First-principles data

When ordered Ga0.6Al0.4P0.4Sb0.6 (space group R3m, rhombohedral) is calculated with PBEsol, the lowest optical phonon at the zone centre (negative if imaginary) is 34.66 cm⁻¹.
We ran PET-OMAD-S (machine-learned potential) on AuCaO2 (space group C2/m, monoclinic) (lattice parameters set to SrAuO2 values) and found that its lowest optical phonon at the zone centre (negative if imaginary) is 42.05 cm⁻¹.
We ran SevenNet-l3i5+D3(BJ) (machine-learned potential) on CdCa2TeO6 (space group R3, rhombohedral) and found that its lowest optical phonon at the zone centre (negative if imaginary) is 113.5 cm⁻¹.
When Zn3Ca3S5Se (space group P3m1, trigonal) is calculated with r2SCAN, the lowest optical phonon at the zone centre (negative if imaginary) is -25.17 cm⁻¹, the mean electronic relative permittivity is 4.572, the long-wavelength refractive index (mean over directions) is 2.138 and the birefringence (extraordinary less ordinary index) is -0.096.
When K2NiF4-type Ca2SiO4 (space group I4/mmm) (+3% shear strain between [001] and [100]) is calculated with rigid-ion Morse (force field), the lowest optical phonon at the zone centre (negative if imaginary) is 184.6 cm⁻¹.
When InAl4N5 (space group R-3m) (+0.8% biaxial strain in the (0001) plane) is calculated with r2SCAN, the lowest optical phonon at the zone centre (negative if imaginary) is 120.5 cm⁻¹, the mean lattice thermal conductivity at 300 K is 15.19 W/(m K), the lattice thermal conductivity across the c axis at 300 K is 17.51 W/(m K), the lattice thermal conductivity along the c axis at 300 K is 10.54 W/(m K) and the mean lattice thermal conductivity at 300 K with a single isotope of each element is 15.20 W/(m K).
When CuNaS (space group P-6m2, hexagonal) is calculated with PBEsol, the lowest optical phonon at the zone centre (negative if imaginary) is 136.0 cm⁻¹, the lattice thermal conductivity along the c axis at 300 K is 1.409 W/(m K) and the mean lattice thermal conductivity at 300 K with a single isotope of each element is 3.131 W/(m K).
We ran PBEsol on Zr2TiMgC (space group P4/mmm, tetragonal) and found that its lowest optical phonon at the zone centre (negative if imaginary) is 172.1 cm⁻¹, its resistivity from phonons at 300 K (in the basal plane) is 34.58 μΩ cm, its resistivity from phonons at 300 K (along c) is 35.64 μΩ cm, its electron-phonon coupling constant λ is 0.353 and its electrons' mean free path at 300 K is 4.439 nm.
We ran r2SCAN on CsC2O2 (space group C2/m, monoclinic) (+1.2% axial strain in the [010] direction) and found that its lowest optical phonon at the zone centre (negative if imaginary) is 54.30 cm⁻¹, its mean electronic relative permittivity is 2.650 and its long-wavelength refractive index (mean over directions) is 1.628.
We ran PBEsol on Ca2SrTe3 (space group P-3m1, trigonal) and found that its lowest optical phonon at the zone centre (negative if imaginary) is 69.05 cm⁻¹, its mean electronic relative permittivity is 6.725, its long-wavelength refractive index (mean over directions) is 2.593 and its birefringence (extraordinary less ordinary index) is 0.004.
We ran PET-OMat-S (machine-learned potential) on NiRhSi4 (space group R-3m, rhombohedral) and found that its lowest optical phonon at the zone centre (negative if imaginary) is 80.32 cm⁻¹.
When NbCoPtSi2 (space group I-4m2) is calculated with PBEsol, the lowest optical phonon at the zone centre (negative if imaginary) is 97.73 cm⁻¹.